Computed values

r²SCAN+U run on AcCrMoO₆ (actinium chromium molybdenum oxide) (space group P312) finished: mean Cr Bader volume = 7.6 Å³, mean Ac Bader volume = 22.4 Å³, mean Mo Bader volume = 8.4 Å³, mean O Bader volume = 14.2 Å³
r²SCAN run on V-Ni-Pt compound V₃NiPt₄ (space group Pmmm) finished: mean V Bader volume = 9.6 Å³, mean Ni Bader volume = 11.1 Å³, mean Pt Bader volume = 18.0 Å³
r²SCAN run on Ba-Ag-Ga compound BaAg₂Ga (space group P6₃/mmc) finished: mean Ba Bader volume = 31.0 Å³, mean Ag Bader volume = 25.4 Å³, mean Ga Bader volume = 24.4 Å³
r²SCAN run on double perovskite lanthanum magnesium titanate finished: mean La Bader volume = 17.5 Å³, mean Mg Bader volume = 4.4 Å³, mean Ti Bader volume = 6.6 Å³, mean O Bader volume = 12.7 Å³
r²SCAN run on YPdAg (space group Cmcm) finished: mean Y Bader volume = 15.6 Å³, mean Pd Bader volume = 24.6 Å³, mean Ag Bader volume = 21.1 Å³
r²SCAN+rVV10 run on titanium(IV) sulfate (Ti(SO₄)₂) (space group C2/m) finished: mean Ti Bader volume = 7.2 Å³, mean S Bader volume = 3.6 Å³, mean O Bader volume = 15.3 Å³
r²SCAN run on Dy-Ni-In compound Dy₅Ni₂In₄ (space group Pbam) finished: mean Dy Bader volume = 18.5 Å³, mean Ni Bader volume = 20.6 Å³, mean In Bader volume = 29.9 Å³
r²SCAN run on Ag₅SeF₂ (space group Cm) finished: mean Ag Bader volume = 17.5 Å³, mean Se Bader volume = 23.0 Å³, mean F Bader volume = 12.4 Å³
r²SCAN run on Y-Ni-Cu compound Y₂Ni₅Cu₅ (space group Pmmm) finished: mean Y Bader volume = 14.6 Å³, mean Ni Bader volume = 14.0 Å³, mean Cu Bader volume = 13.2 Å³
r²SCAN run on YMnCoGe₂ (yttrium manganese cobalt germanide) (space group I4̄m2) finished: mean Y Bader volume = 15.5 Å³, mean Mn Bader volume = 13.0 Å³, mean Co Bader volume = 14.7 Å³, mean Ge Bader volume = 20.4 Å³
r²SCAN run on Sc₂AlGe (scandium aluminum germanide) (space group P2₁/m) finished: mean Sc Bader volume = 12.7 Å³, mean Al Bader volume = 23.5 Å³, mean Ge Bader volume = 31.1 Å³
r²SCAN run on Sc-Ni-Au compound Sc₄NiAu₃ (space group P4/mmm) finished: mean Sc Bader volume = 11.0 Å³, mean Ni Bader volume = 21.9 Å³, mean Au Bader volume = 27.2 Å³